According to r²SCAN, an O atom (bonded to 1 In, 1 Ga and 1 Zn; 3.98 Å from the defect) at an O vacancy holding one H (charge -1; as H on metal; the missing O was bonded to 1 In and 2 Zn; nearest metals Zn at 1.2 Å, In at 1.8 Å, Zn at 2.0 Å, Zn at 3.2 Å and Zn at 3.3 Å) in amorphous 2:1:3 indium-gallium-zinc oxide (remark: not checked against measurements; a learned potential made the glass; it may ionize in a larger cell; metals trap two of the electrons, and in HSE06 such forms are almost never as stable as charge +1; without the cell's charged background, about 0.2 eV higher per unit of positive charge; with the core hole its sign may differ) has an O 1s BE shift (initial state only) vs. mean O BE of the defect-free film of -0.03 eV and an initial-state O 1s core-level shift (CLS) from the same atom's binding energy in the pristine structure of 0.01 eV.
At the r²SCAN level, an O atom (bonded to 2 In and 1 Ga; 3.47 Å from the defect) at interstitial H (charge +1; as a hydroxyl; nearest metals Ga at 2.4 Å, In at 2.5 Å, Ga at 2.5 Å, Ga at 2.8 Å and Ga at 3.0 Å) in amorphous 2:3:1 indium-gallium-zinc oxide (remark: not checked against measurements; a learned potential made the glass; includes a lasting rearrangement of the glass; without the cell's charged background, about 0.2 eV higher per unit of positive charge; with the core hole its sign may differ) shows an O 1s BE shift (initial state only) vs. mean O BE of the defect-free film of -0.33 eV and an initial-state O 1s core-level shift (CLS) from the same atom's binding energy in the pristine structure of -0.19 eV.
At the r²SCAN level, an O vacancy (charge +2) in a-Ga-Zn-O (cation ratio Ga:Zn = 1:2) (remark: not checked against measurements; a learned potential made the glass; without the cell's charged background, about 0.2 eV higher per unit of positive charge; with the core hole its sign may differ; most sites include a lasting rearrangement of the glass) shows an initial-state O 1s ⟨EB(with defect) − EB(without defect)⟩ over the same O atoms within 4 Å of the defect (average of 31 sites) of 0.15 eV, an initial-state O 1s ⟨EB(with defect) − EB(without defect)⟩ over the same O atoms within 4 Å of the defect (minimum of 31 sites) of -0.22 eV and a maximum over 31 defect sites of the mean initial-state O 1s core-level binding-energy shift of O atoms within 4 Å of the defect, relative to the same atoms without the defect of 0.52 eV.
According to r²SCAN, an O atom (bonded to 2 Ga and 1 Zn; 2.90 Å from the defect) at an O vacancy holding one H (charge -1; as H on metal; the missing O was bonded to 2 Ga and 2 Zn; nearest metals Zn at 1.8 Å, Zn at 2.2 Å, Ga at 2.7 Å, Ga at 3.1 Å and Ga at 3.4 Å) in amorphous 1:3:6 indium-gallium-zinc oxide (remark: not checked against measurements; a learned potential made the glass; it may ionize in a larger cell; metals trap two of the electrons, and in HSE06 such forms are almost never as stable as charge +1; without the cell's charged background, about 0.2 eV higher per unit of positive charge; with the core hole its sign may differ) has an O 1s BE shift (initial state only) vs. mean O BE of the defect-free film of 0.32 eV and an initial-state O 1s core-level shift (CLS) from the same atom's binding energy in the pristine structure of -0.28 eV.